{"formula": "ScIrMo3O12", "sg": "#148", "xc": "r2SCAN+U", "magnetic moment [Bohr magnetons per atom]": 0.00}
{"formula": "LiGdSi2N4", "sg": "#82", "xc": "HSE06", "theoretical VBM–CBM gap [eV]": 5.14}